Calculated properties

- CH<sub>3</sub>C(CH<sub>2</sub>)(CH<sub>3</sub>)NH<sub>2</sub>* dissociation to CH<sub>3</sub>C(CH)(CH<sub>3</sub>)NH<sub>2</sub>* + H* at the (110) surface of molybdenum: optB88-vdW//rev-vdW-DF2 (remark: the same calculation in rev-vdW-DF2 missed its lab check) forward activation barrier from the adsorbed reactant 0.53 eV
- BN [F-43m], glide on (111) with slip vector 1/2[1-10], shuffle set, free-electron concentration of 2×10²⁰ cm⁻³: LDA on r2SCAN geometries (remark: not checked against measurements) unstable stacking energy, atoms relaxed laterally as well as along the fault normal 6710 mJ/m²
- α-quartz SiO2 [P3221], C on O's site next to P on Si's site, charge 0, spin 1/2, about C1 symmetry, nucleus: O with 1 P at 1.57 Å and 1 Si at 1.64 Å, 2.65 Å from the atom with the most spin: HSE06 ¹⁷O A-tensor eigenvalue of smallest magnitude -21.0 MHz, ¹⁷O A-tensor eigenvalue of intermediate magnitude -21.4 MHz, principal component of A(¹⁷O) with the largest absolute value -39.8 MHz, core contribution to the ¹⁷O Fermi contact term 4.29 MHz
- 6-atom Mo cluster on clean W<sub>2</sub>N(001) in the tetragonal β-Mo<sub>2</sub>N structure type, most favorable adsorption geometry found, cluster unreacted with the surface: r2SCAN+rVV10 (remark: this method missed its lab check; rests on an intact structure that is metastable against reacting with the surface; the slab's magnetism may be an artefact; the surface is metastable, as it has a lower form) energy gain per atom on clustering of isolated adatoms (positive if clustering is favorable) 0.76 eV, energy to remove one atom from the cluster as an isolated adatom 0.99 eV, energy per atom relative to the bulk metal 1.05 eV, binding energy per atom relative to free atoms (positive = bound) 4.94 eV, splitting energy into 4-atom + 2-atom adsorbed clusters 1.47 eV, splitting energy into 3-atom + 3-atom adsorbed clusters 1.37 eV
- Dy2O3 [Ia-3], B on O's site: HSE06 (remark: the host's gap may be too narrow; 4f levels left out) charge-state transition level (3+/4+) referenced to the VBM 2.74 eV, charge-state transition level (3+/4+) under the CBM 2.74 eV, charge-state transition level (2+/3+) referenced to the VBM 3.45 eV, charge-state transition level (2+/3+) under the CBM 2.02 eV, charge-state transition level (0/2+) referenced to the VBM 4.17 eV, charge-state transition level (0/2+) under the CBM 1.30 eV
- one extra H2O molecule (intact or dissociated into two OH groups) in amorphous In-Ga-Zn-O (In:Ga:Zn = 1:1:4), at a site beside a void where it rests at charge 0 as two hydroxyls, with O bonded to Zn at 2.11 Å, In at 2.26 Å, and O bonded to Zn at 1.97 Å, Zn at 2.08 Å, Zn at 2.18 Å: HSE06 (remark: a learned potential made the glass; not checked against measurements, and a related check on crystals missed; one site in one model; includes a lasting rearrangement of the glass) reaction energy for dissociation of the molecule into two hydroxyls -0.52 eV
- the reaction CH3N* → CH3* + N* on Rh(111): optB88-vdW//rev-vdW-DF2 (remark: not checked against measurements) reaction energy relative to isolated adsorbed species, without coadsorbate interactions 0.47 eV
- clean W(110) surface, C atom (bonded to 3 H and N; one of 3 alike) of intact adsorbed NMe3, θ = 0.88 nm⁻²: r2SCAN ΔSCF on r2SCAN+rVV10 geometries (remark: its lab check passed, but had no case like this) C 1s core-level binding energy (CLBE, Fermi-level reference, aligned to one measured peak) 285.68 eV